Computed values

When the reaction MoOF4 → MoF4* + O* on clean W(110) surface (1.13 nm² cell, gas at 10 Pa) is calculated with transition-state theory on optB88-vdW//r2SCAN+rVV10 (remark: r2SCAN+rVV10 missed its lab check on sticking probabilities; a higher saddle may lie on the way; a structure isn't fully relaxed), the log10 of the back-reaction rate constant in s⁻¹ at 250 °C is 4.8.
We ran DD-PBE0 on the nitrogen-on-oxygen substitutional defect in amorphous indium-gallium-zinc oxide (In:Ga:Zn molar ratio of 1:1:2) (at an O site originally bonded to Ga at 1.90 Å, Zn at 2.08 Å, In at 2.09 Å, Zn at 2.25 Å, Fermi level at the conduction band minimum, against ½N2 and ½O2) (remark: a learned potential made the glass; not checked against measurements, and a related check on crystals missed; a single hole may be bound too weakly; one site in one model) and found that its formation energy of the defect in the 0 charge state is 4.70 eV.
When the aqueous conversion of [InI(H2O)5]²⁺ (octahedral, singlet) to [InI(H2O)6]²⁺ (pentagonal bipyramidal, singlet) (balanced by liquid water) is calculated with LC-ωPBE-D3(BJ)/SMD//B3LYP-D4 with no outer waters (remark: not checked against measurements), the ΔG°(25 °C) is 24.2 kJ mol⁻¹.
We ran harmonic transition-state theory on optB88-vdW//rev-vdW-DF2 on the breakdown of surface-bound CH2OH to adsorbed CH2 and OH fragments on (010)-oriented ScSi (Sc/Si surface termination, unit cell edges c < a < b) (remark: the same calculation in rev-vdW-DF2 missed its lab check on barriers; the program warned about an electronic state) and found that its log10 of the reverse rate constant in s⁻¹ at 300 °C, per site at unit coverages is -2.9.
When Hf on In's site in InGaZnO4 [P2/m] (Ga and Zn ordered in rows, charge +1, on the In site with 6 O at 2.17 to 2.23 Å, atom: Hf with 7 O at 2.07 to 2.33 Å, part of the defect) is calculated with PBEsol ΔSCF on r2SCAN geometries (remark: such values missed their lab check, which had only other elements; the frozen core may make Hf's shifts 10 to 20% too large), the Hf 4f binding energy minus that of hafnium substituting for gallium in charge state +1 is 0.35 eV.
When N on O's site in amorphous In-Ga oxide (In:Ga = 2:1) (at an O site originally bonded to Ga at 1.83 Å, In at 2.11 Å, In at 2.19 Å) is calculated with HISS (remark: a learned potential made the glass; not checked against measurements, and a related check on crystals missed; a single hole may be bound too weakly; one site in one model), the (0/1+) charge transition level below the CBM is 1.51 eV, the (1−/0) charge transition level below the CBM is 0.60 eV, the (0/1+) charge transition level above the VBM is 1.94 eV and the (1−/0) charge transition level above the VBM is 2.85 eV.
When a freestanding 0.73 nm (010) film of TiSi [#62] (4 atomic layers) is calculated with PBEsol on rescaled r2SCAN geometries (remark: this method missed its lab check on elements' work functions), the WF is 4.02 eV.
We ran ωB97M-V without VV10//ωB97X-D3(BJ) on gaseous MoO2Cl(OEt) (name: chloro(ethoxo)dioxomolybdenum) and found that its μ_tot is 3.81 D.
We ran RPBE on diffusion of Cu along the Σ9 (221)[1-10] symmetric tilt grain boundary of fcc Al (remark: the same calculation in r2SCAN missed its lab check) and found that its substitutional Cu energy relative to the most stable Cu site there is 0.08 eV, its energy of the Cu–vacancy pair on the Al lattice sites above the Cu ground-state configuration there is 0.40 eV and its E(Cu interstitial or interstitialcy) − E(most stable Cu state there) is 0.00 eV.
When gaseous SnMe3(CF3)⁻ (doublet, anion of: trimethyl(trifluoromethyl)tin) is calculated with ωB97X-D3(BJ) (remark: the ion is at best metastable), the Hirshfeld charge q(Sn) is 0.22 e, the min. Hirshfeld charge per Me ligand is -0.28 e, the most positive net charge on a single CH3 ligand from Hirshfeld population analysis is -0.24 e, the Hirshfeld partial charge of the trifluoromethyl (CF₃) ligand is -0.45 e, the Hirshfeld spin population on the Sn atom is 0.53 and the minimum Hirshfeld spin population of an individual coordinated methyl group is 0.01.
When the reaction Ru(EtCp)(dmpd)* → Ru(cyclo[C(CHCH3)CHCHCHCH])(dmpd)* + H* on Ru(0001) precovered with 10.1 H per nm² (1.59 nm² cell, dmpd: 2,4-dimethylpentadienyl) is calculated with optB88-vdW//rev-vdW-DF2 (remark: the same calculation in rev-vdW-DF2 missed its lab check on clean surfaces' barriers; the search may have missed a lower arrangement of the layer), the activation energy from the adsorbed reactant is 0.74 eV and the ΔEa,app (covered − clean), with gas-phase reference states is 0.37 eV.
When gaseous CrCp2 (name: bis(cyclopentadienyl)chromium) is calculated with r2SCAN-D4//ωB97X-D3(BJ), the IE_v is 5.48 eV and the adiabatic IP is 5.43 eV.
When an In atom (bonded to 5 O; to 6 O without the defect; 2.03 Å from the defect) at an O vacancy (charge +2; the missing O was bonded to 1 In and 3 Ga; nearest metals In at 2.0 Å, Ga at 2.2 Å, Ga at 2.4 Å, Ga at 2.8 Å and Ga at 3.3 Å) in amorphous In-Ga oxide (In:Ga = 1:5) is calculated with HSE06 on r2SCAN geometries (remark: such values missed their lab check, which had only other elements; a learned potential made the glass; includes a lasting rearrangement of the glass), the ¹¹⁵In C_Q is 321 MHz.
When an intermediate complex in the ligand exchange CrO2Cl2 + BH3 → CrH(O)2Cl + BH2Cl in the gas phase (singlet, with both the old and the new bonds) is calculated with ωB97X-D3(BJ), the interatomic distance R(Cr-Cl) for the bond cleaved during the reaction is 2.31 Å, the bond order (Mayer) of the Cr–Cl bond broken on going from reactants to products is 0.65, the interatomic distance R(B-H) for the bond cleaved during the reaction is 1.32 Å, the bond order (Mayer) of the B–H bond broken on going from reactants to products is 0.48, the chromium–hydrogen distance for the bond that the reaction forms is 1.70 Å and the Mayer bond order of the Cr–H bond formed in the reaction is 0.43.
We ran RPBE at r2SCAN's lattice on a N–Cl defect pair (N_C–Cl_C) in 4H-SiC (4H polytype, charge 0, C1 symmetry) (remark: the structure may be metastable in r2SCAN) and found that its mean separation of the defect's nitrogen atom from 3 neighbouring silicon atoms is 1.765 Å.
When the etch step (*O)2SiF2 + HF(g) + HF(g) → (*O)SiF3 + *OH + HF(g) (HF breaking the Si-O back bond, with a second HF as the proton's relay) on α-quartz SiO2(0001) with 9.7 OH per nm², all in geminal Si(OH)2 pairs (1.44 nm² cell) is calculated with r2SCAN+rVV10 (remark: the saddle covers only a later part of the step), the ZPE correction to Ea (from the adsorbed state) is 0.00 eV and the zero-point energy correction to the transition-state energy, relative to the separated reactants is 0.17 eV.
When a Cl atom (in ClMoO2; bonded to Mo) of the adsorbed product of the step N-H* + MoO2Cl2 → N-MoO2Cl* + HCl on (NH2 + H)/Si(100)-(2×1) (one pair per dimer, all NH2 on one side of the row) (coverage 0.85 per nm²) is calculated with r2SCAN ΔSCF on r2SCAN+rVV10 geometries (remark: not checked against measurements; the product may have lower forms; less sure, as electrons probably drifted into a level that the hole pulls down), the Cl 2p3/2 binding energy shift relative to Cl bonded to Mo in gas-phase MoO2Cl2 is -2.89 eV and the final-state term of ΔBE(Cl 2p3/2) vs. gas-phase MoO2Cl2 (reference Cl bonded to Mo) is -1.52 eV.
We ran LDA on r2SCAN+rVV10 geometries on a freestanding (101)-oriented ZrO2 thin film 3 cation layers thick, cut from the ferroelectric orthorhombic Pca2_1 phase (polar axis c, bare, faces named by its polarization as cut) (remark: not checked against measurements; the film left that phase as it relaxed, and what it became depends on the search) and found that its surface excess energy per unit area relative to the parent crystal, averaged over both sides is 1.736 J/m2, its energy with respect to the bulk monoclinic (P21/c) phase is 1379.2 meV per cation and its E_vac(P+ face) − E_vac(P− face) is 0.00 eV.
When the (10-12) face of WAl5 [#182] (outer planes as cut: Al2/AlW/Al2/Al2 at depths of 0.0/0.5/1.0/1.5 Å) is calculated with RPBE//rev-vdW-DF2 (remark: not checked against measurements), the E_vac − EF is 4.30 eV.
We ran r2SCAN ΔSCF on r2SCAN+rVV10 geometries on a surface Hf atom (bonded to 6 O, and to C of the adsorbate; 3.2 Å below the adsorbate-free surface's top heavy atom) beside intact adsorbed 1,3-dimethylimidazol-2-ylidene on amorphous HfO2 with 6.7 OH per nm² (coverage 0.84 per nm²) (remark: its lab check passed, but had no case like this; one small patch, and a learned potential made the glass; less sure for a transition metal in a compound) and found that its Hf 4f7/2 chemical shift referenced to the substrate's own Hf 4f7/2 line is 0.14 eV, its Hf 4f7/2 core-level shift excluding final-state screening, relative to the same line of the substrate is 0.11 eV and its final-state contribution to the Hf 4f7/2 core-level shift relative to the substrate peak is 0.03 eV.
We ran PBEsol on the band of the antisymmetric Si-N stretch of N bonded to Hf and two Si (mixed with the Hf-N stretch of N bonded to Hf and two Si; one mode per cell) at the reacting site after the step Hf(NEtMe)4 → Hf(NEtMe)3* + NEtMe* on bare β-Si3N4(0001) (1.5 nm² cell) (remark: not checked against measurements; the product may have lower forms; rough, from few k-points) and found that its IR band intensity per simulation cell (sum over both field directions parallel to the surface) is 380 km/mol.
We ran r2SCAN with HSE06 band edges on a substitutional C impurity at the Ce site (C_Ce) in ceria (CeO2) [#225] (in the growth that favours it most, with chemical potentials relative to the elements of -1.97 eV for C and -8.97 eV for Ce) (remark: not checked against measurements) and found that its defect formation energy of the +4 charge state for EF at the valence band edge is -1.35 eV, its defect formation energy of the +3 charge state for EF at the valence band edge is 0.42 eV, its defect formation energy of the +2 charge state for EF at the valence band edge is 0.92 eV, its defect formation energy of the +1 charge state for EF at the valence band edge is 2.00 eV, its defect formation energy of the 0 charge state for EF at the valence band edge is 2.85 eV and its defect formation energy of the -2 charge state for EF at the valence band edge is 10.91 eV.
When a freestanding (101)-oriented Hf0.5Zr0.5O2 thin film 4 cation layers thick, cut from the ferroelectric orthorhombic Pca2_1 phase (polar axis c, Hf and Zr in alternate planes, bare) is calculated with HSE06 on r2SCAN+rVV10 geometries (remark: not checked against measurements; the k-mesh can miss a band edge), the ionization energy I at the face with positive polarization charge is 6.00 eV, the IE of the P⁻ face is 7.00 eV, the EA (positive polar face) is 1.62 eV, the electron affinity of the negative polar surface is 2.63 eV and the calculated energy gap (counting any surface states) is 4.38 eV.
When thermal atomic layer deposition of Mo on Mo(321) using Mo((CH3)3CN)2(N(CH3)2)2 followed by N2H4 (doses: 10 Pa for 2 s then 100 Pa for 10 s, with 5 s purges) is calculated with a mean-field microkinetic model on r2SCAN+rVV10//rev-vdW-DF2 (worse than guessing on published processes) (remark: this model missed its lab check; every site acts as a step edge in the model; the model has no sink for the precursor's carbon, so any that stays limits growth; saturation is unsure, as dense layers rebuild the surface; no growth of Mo, with solid MoC favoured; that may be false, as this functional puts deposition too far uphill), the net Mo deposition per ALD cycle at 300 °C is 0.00 atoms/nm² and the net Mo deposition per ALD cycle at 400 °C is 0.010 atoms/nm².